Computed values

Task: estimate the transition-state theory on rev-vdW-DF2//r2SCAN+rVV10 result for the reaction C5H7O2* + NH3 → Hacac + NH2* at a full inhibitor layer of acetylacetone (enol) (bound by Hacac → C5H7O2* + ½ H2; 2.5 per nm²) on bare Ru(0001) surface (1.57 nm² surface unit cell, gas-phase pressure of 10 Pa) (remark: r2SCAN+rVV10 missed its lab check on layers' densities and losses; a higher saddle may lie on the way).
Answer: Arrhenius activation energy of the reaction from the adsorbed state (250 °C) 1.23 eV, log10 of the rate constant of the reaction from the adsorbed state in s⁻¹ (250 °C) 1.9, log10 of the reverse rate constant in s⁻¹ (250 °C) 6.7 and log10 of the reaction probability per collision (250 °C) -10.2

Q: What does transition-state theory on HSE06-D3(BJ)//r2SCAN+rVV10 give for the reaction [C2H3O2]* + Mo(C6H6)2 → [C2H3O2]Mo(C6H6)* + C6H6 at a full inhibitor layer of acetic acid (bound by AcOH + NH2* → C2H3O2* + NH3; 4.3 per nm²), less one molecule per cell, on amorphous Si3N4 with 4.3 NH2 and 4.3 NH per 100 Å² of surface (1.16 nm² surface unit cell, gas-phase pressure of 10 Pa) (remark: not checked against measurements; from a constrained structure, not a true saddle; its edge-sharing tetrahedra may be unusually reactive; one patch of a glass that a learned potential made; the slab has a lower form; the true top may be higher; with estimated vibrations)?
A: The Arrhenius activation energy of the reaction from the adsorbed state (250 °C) is 0.74 eV and the log10 of the rate constant of the reaction from the adsorbed state in s⁻¹ (250 °C) is 5.1.

Q: What does transition-state theory on HSE06-D3(BJ)//r2SCAN+rVV10 give for the reaction O-H* + Hf(NMe2)4 → O-Hf(NMe2)3* + HNMe2 (Hf(NMe2)4 = tetrakis(dimethylamido)hafnium) at a full inhibitor layer of methanesulfonic acid (bound by MeSO3H + OH* → CH3SO3* + H2O; 4.2 per nm²), less one molecule per cell, on amorphous HfO2 with 6.7 OH per 100 Å² of surface (1.19 nm² surface unit cell, gas-phase pressure of 10 Pa) (remark: not checked against measurements; an unconfirmed saddle; one patch of a glass that a learned potential made; the reference layer relaxed to a lower form; with estimated vibrations)?
A: The Arrhenius activation energy of the reaction from the adsorbed state (250 °C) is 0.57 eV, the log10 of the rate constant of the reaction from the adsorbed state in s⁻¹ (250 °C) is 2.4, the log10 of the reverse rate constant in s⁻¹ (250 °C) is 12.9 and the log10 of the reaction probability per collision (250 °C) is -7.9.

Task: estimate the transition-state theory on HSE06-D3(BJ)//r2SCAN+rVV10 result for the reaction [C5H9O2]* + Ru(tmm)(CO)3 → [C5H9O2]Ru(tmm)(CO)2* + CO (Ru(tmm)(CO)3 = tricarbonyl(trimethylenemethane)ruthenium) at a full inhibitor layer of pivalic acid (bound by tBuCOOH + OH* → C5H9O2* + H2O; 2.8 per nm²) on amorphous SiO2 with 4.1 OH per 100 Å² of surface (1.45 nm² surface unit cell, gas-phase pressure of 10 Pa) (remark: not checked against measurements; an unconfirmed saddle; one patch of a glass that a learned potential made; the slab has a lower form; with estimated vibrations).
Answer: Arrhenius activation energy of the reaction from the adsorbed state (250 °C) 2.11 eV, log10 of the rate constant of the reaction from the adsorbed state in s⁻¹ (250 °C) -8.4, log10 of the reverse rate constant in s⁻¹ (250 °C) 8.7 and log10 of the reaction probability per collision (250 °C) -20.9

Task: estimate the transition-state theory on r2SCAN+rVV10 result for the reaction O-H* + AlMe2(OiPr) → O-AlMe2* + iPrOH (AlMe2(OiPr) = isopropoxodimethylaluminium) at a full inhibitor layer of acetic acid (bound by AcOH + OH* → C2H3O2* + H2O; 5.4 per nm²) on amorphous Al2O3 with 7.2 OH per 100 Å² of surface (1.11 nm² surface unit cell, gas-phase pressure of 10 Pa) (remark: not checked against measurements; one patch of a glass that a learned potential made; the reference layer relaxed to a lower form; the slab has a lower form; with estimated vibrations).
Answer: Arrhenius activation energy of the reaction from the adsorbed state (250 °C) 2.30 eV, log10 of the prefactor of the reaction from the adsorbed state in s⁻¹ (250 °C) 13.1, log10 of the rate constant of the reaction from the adsorbed state in s⁻¹ (250 °C) -9.1, log10 of the reverse rate constant in s⁻¹ (250 °C) 7.5 and log10 of the reaction probability per collision (250 °C) -18.0

Task: estimate the transition-state theory on r2SCAN+rVV10 result for the reaction Hacac → C5H7O2* + H* (Hacac = acetylacetone (enol)) on AlN(0001) with every outermost Al atom capped, 75% by NH2 and 25% by NH3 (1.00 nm² surface unit cell, gas-phase pressure of 10 Pa) (remark: this method missed its lab check on sticking probabilities; from a constrained structure, not a true saddle; the polar slab has an unscreened field; with estimated vibrations).
Answer: Arrhenius activation energy of the reaction from the adsorbed state (250 °C) 0.65 eV, log10 of the prefactor of the reaction from the adsorbed state in s⁻¹ (250 °C) 12.9, log10 of the rate constant of the reaction from the adsorbed state in s⁻¹ (250 °C) 6.6, log10 of the reverse rate constant in s⁻¹ (250 °C) 7.2 and log10 of the forward rate per site in s⁻¹, ignoring the reverse reaction (250 °C) -0.9

Task: estimate the transition-state theory on r2SCAN+rVV10 result for the reaction Hf(OiPr)4 → C12H27HfO4* + H* (by C-H scission; Hf(OiPr)4 = tetraisopropoxohafnium) at a full inhibitor layer of bis(dimethylamino)dimethylsilane (bound by SiMe2(NMe2)2 → SiC4H12N* + C2H6N*; 1.3 per nm²) on bare W(110) surface (1.48 nm² surface unit cell, gas-phase pressure of 10 Pa) (remark: not checked against measurements; an unconfirmed saddle; the inhibitors move aside, over an unknown barrier; with estimated vibrations).
Answer: Arrhenius activation energy of the reaction from the adsorbed state (250 °C) 1.18 eV, log10 of the prefactor of the reaction from the adsorbed state in s⁻¹ (250 °C) 9.6, log10 of the rate constant of the reaction from the adsorbed state in s⁻¹ (250 °C) -1.8, log10 of the reverse rate constant in s⁻¹ (250 °C) 3.7 and log10 of the reaction probability per collision (250 °C) -13.4

Q: What does transition-state theory on rev-vdW-DF2//r2SCAN+rVV10 give for the reaction HBpin → B(pin)* + H* (HBpin = pinacolborane) on bare Cu(111) surface (0.88 nm² surface unit cell, gas-phase pressure of 10 Pa) (remark: this method missed its lab check on sticking probabilities)?
A: The Arrhenius activation energy of the reaction from the adsorbed state (250 °C) is 0.40 eV, the log10 of the rate constant of the reaction from the adsorbed state in s⁻¹ (250 °C) is 9.1, the log10 of the reverse rate constant in s⁻¹ (250 °C) is 9.3 and the log10 of the reaction probability per collision (250 °C) is -3.7.

Task: estimate the transition-state theory on r2SCAN+rVV10 result for the reaction O-H* + SiMe3(NMe2) → O-SiMe3* + HNMe2 (SiMe3(NMe2) = (dimethylamino)trimethylsilane) on amorphous MoO3 with 4.1 OH per nm² (a model of molybdenum's native oxide) (1.46 nm² cell, gas at 10 Pa) (remark: this method missed its lab check on sticking probabilities; a lower, reacted state exists; an electron probably moves on adsorption; from a constrained structure, not a true saddle; one patch of a glass that a learned potential made; the adsorbed molecule is an ion; with estimated vibrations).
Answer: Arrhenius activation energy of the reaction from the adsorbed state (250 °C) 0.34 eV, log10 of the prefactor of the reaction from the adsorbed state in s⁻¹ (250 °C) 10.6 and log10 of the rate constant of the reaction from the adsorbed state in s⁻¹ (250 °C) 7.3

Q: What does transition-state theory on rev-vdW-DF2//r2SCAN+rVV10 give for the reaction Ru(tmm)(CO)3 → Ru(tmm)(CO)2* + CO* (Ru(tmm)(CO)3 = tricarbonyl(trimethylenemethane)ruthenium) at a full inhibitor layer of acetic acid (bound by AcOH → C2H3O2* + ½ H2; 5.6 per nm²) on TiN(100) (clean surface) (1.78 nm² surface unit cell, gas-phase pressure of 10 Pa) (remark: not checked against measurements; from a constrained structure, not a true saddle; its electronic state is in doubt; with estimated vibrations)?
A: The Arrhenius activation energy of the reaction from the adsorbed state (250 °C) is 3.51 eV, the log10 of the rate constant of the reaction from the adsorbed state in s⁻¹ (250 °C) is -22.5 and the log10 of the reaction probability per collision (250 °C) is -37.4.

Task: estimate the transition-state theory on r2SCAN+rVV10 result for the reaction OH* + EtOH → OEt* + H2O (EtOH = ethanol) on amorphous WO3 slab with a surface OH density of 4.1 per nm², modeling the native oxide on tungsten (1.46 nm² surface unit cell, gas-phase pressure of 10 Pa) (remark: this method missed its lab check on sticking probabilities; one patch of a glass that a learned potential made).
Answer: Arrhenius activation energy of the reaction from the adsorbed state (250 °C) 1.33 eV, log10 of the prefactor of the reaction from the adsorbed state in s⁻¹ (250 °C) 13.1, log10 of the rate constant of the reaction from the adsorbed state in s⁻¹ (250 °C) 0.2, log10 of the reverse rate constant in s⁻¹ (250 °C) 9.0 and log10 of the reaction probability per collision (250 °C) -9.0

Q: What does transition-state theory on optB88-vdW//r2SCAN+rVV10 give for the reaction [C4H9O3P]H* + Ru(EtCp)2 → [C4H9O3P]Ru(EtCp)* + EtCpH (Ru(EtCp)2 = bis(ethylcyclopentadienyl)ruthenium) at a full inhibitor layer of butylphosphonic acid (bound by BuPO3H2 → PC4H10O3* + ½ H2; 5.9 per nm²) on bare Mo(110) surface (1.54 nm² surface unit cell, gas-phase pressure of 10 Pa) (remark: not checked against measurements; a structure isn't fully relaxed; from a constrained structure, not a true saddle; with estimated vibrations)?
A: The Arrhenius activation energy of the reaction from the adsorbed state (250 °C) is 7.67 eV, the log10 of the rate constant of the reaction from the adsorbed state in s⁻¹ (250 °C) is -60.9 and the log10 of the reaction probability per collision (250 °C) is -73.7.

Q: What does transition-state theory on HSE06-D3(BJ)//r2SCAN+rVV10 give for the reaction O-H* + Ru(EtCp)2 → O-Ru(EtCp)* + EtCpH (Ru(EtCp)2 = bis(ethylcyclopentadienyl)ruthenium) at a full inhibitor layer of (dimethylamino)trimethylsilane (bound by SiMe3(NMe2) + H* → SiC3H9* + C2H7N; 3.4 per nm²), less one molecule per cell, on amorphous InGaZnO4 with 6.9 OH per 100 Å² of surface (1.16 nm² surface unit cell, gas-phase pressure of 10 Pa) (remark: not checked against measurements; one patch of a glass that a learned potential made; the slab has a lower form; with estimated vibrations)?
A: The Arrhenius activation energy of the reaction from the adsorbed state (250 °C) is 4.36 eV, the log10 of the rate constant of the reaction from the adsorbed state in s⁻¹ (250 °C) is -29.4, the log10 of the reverse rate constant in s⁻¹ (250 °C) is 6.4 and the log10 of the reaction probability per collision (250 °C) is -41.0.

Task: estimate the transition-state theory on rev-vdW-DF2//r2SCAN+rVV10 result for the reaction Ge-H* + BCl3 → Ge-Cl* + BHCl2 on Ge(100)-(2×1), with one H on each dimer atom (1.28 nm² cell, gas at 10 Pa) (remark: this method missed its lab check on sticking probabilities).
Answer: Arrhenius activation energy of the reaction from the adsorbed state (250 °C) 0.39 eV, log10 of the rate constant of the reaction from the adsorbed state in s⁻¹ (250 °C) 8.9, log10 of the reverse rate constant in s⁻¹ (250 °C) 8.4 and log10 of the reaction probability per collision (250 °C) -5.6

Task: estimate the transition-state theory on optB88-vdW//r2SCAN+rVV10 result for the reaction [C4H9O3P]H* + MoO2Cl2 → [C4H9O3P]MoO2Cl* + HCl at a full inhibitor layer of butylphosphonic acid (bound by BuPO3H2 + OH* → PC4H10O3* + H2O; 4.7 per nm²) on amorphous Ta2O5 with 4.7 OH per nm² (1.27 nm² cell, gas at 10 Pa) (remark: not checked against measurements; one patch of a glass that a learned potential made; the slab has a lower form; with estimated vibrations).
Answer: Arrhenius activation energy of the reaction from the adsorbed state (400 °C) 1.11 eV, log10 of the rate constant of the reaction from the adsorbed state in s⁻¹ (400 °C) 4.3, log10 of the reverse rate constant in s⁻¹ (400 °C) 12.5 and log10 of the reaction probability per collision (400 °C) -8.6

Task: estimate the transition-state theory on optB88-vdW//r2SCAN+rVV10 result for the reaction [C4H10O3P]H* + Ru(EtCp)2 → [C4H10O3P]Ru(EtCp)* + EtCpH (Ru(EtCp)2 = bis(ethylcyclopentadienyl)ruthenium) at a full inhibitor layer of butylphosphonic acid (bound by BuPO3H2 + OH* → PC4H10O3* + H2O; 4.5 per nm²), less one molecule per cell, on hydroxylated monoclinic ZrO2(-111), with 4.5 bridging OH per nm² (1.33 nm² cell, gas at 10 Pa) (remark: not checked against measurements; from a constrained structure, not a true saddle; the reference layer relaxed to a lower form; with estimated vibrations).
Answer: Arrhenius activation energy of the reaction from the adsorbed state (250 °C) 2.78 eV, log10 of the rate constant of the reaction from the adsorbed state in s⁻¹ (250 °C) -14.3, log10 of the reverse rate constant in s⁻¹ (250 °C) 2.5 and log10 of the reaction probability per collision (250 °C) -21.1

Task: estimate the transition-state theory on optB88-vdW//r2SCAN+rVV10 result for the reaction O-H* + MoO2Cl2 → O-MoO2Cl* + HCl at a full inhibitor layer of butylphosphonic acid (bound by BuPO3H2 + OH* → PC4H10O3* + H2O; 3.4 per nm²), less one molecule per cell, on amorphous TiO2 with 4.1 OH per nm² (1.46 nm² cell, gas at 10 Pa) (remark: not checked against measurements; a lower path may exist; an unconfirmed saddle; one patch of a glass that a learned potential made; the reference layer relaxed to a lower form; with estimated vibrations).
Answer: Arrhenius activation energy of the reaction from the adsorbed state (400 °C) 1.24 eV, log10 of the rate constant of the reaction from the adsorbed state in s⁻¹ (400 °C) 3.9 and log10 of the reaction probability per collision (400 °C) -9.2

Q: What does transition-state theory on ωB97M-V//r2SCAN+rVV10 give for the reaction OH* + aniline → NHPh* + H2O on (0001) face of 4H-SiC with a single OH on every outermost silicon (0.98 nm² surface unit cell, gas-phase pressure of 10 Pa) (remark: r2SCAN+rVV10 missed its lab check on sticking probabilities; a higher saddle may lie on the way; an unconfirmed saddle; on the hexagonally stacked one of this polytype's two terraces; with estimated vibrations)?
A: The Arrhenius activation energy of the reaction from the adsorbed state (250 °C) is 3.46 eV, the log10 of the rate constant of the reaction from the adsorbed state in s⁻¹ (250 °C) is -20.7, the log10 of the reverse rate constant in s⁻¹ (250 °C) is -7.1 and the log10 of the reaction probability per collision (250 °C) is -32.2.

Q: What does transition-state theory on HSE06-D3(BJ)//r2SCAN+rVV10 give for the reaction O-H* + HfCp(OMe)3 → O-Hf(C5H5)(OMe)2* + MeOH (HfCp(OMe)3 = (cyclopentadienyl)trimethoxohafnium) on Cu2O(100) slab with 5.6 bridge-bonded OH per nm² (native Cu oxide model) (1.43 nm² surface unit cell, gas-phase pressure of 10 Pa) (remark: r2SCAN+rVV10 missed its lab check on sticking probabilities)?
A: The Arrhenius activation energy of the reaction from the adsorbed state (250 °C) is 0.11 eV, the log10 of the rate constant of the reaction from the adsorbed state in s⁻¹ (250 °C) is 12.3, the log10 of the reverse rate constant in s⁻¹ (250 °C) is 9.7 and the log10 of the reaction probability per collision (250 °C) is 0.0.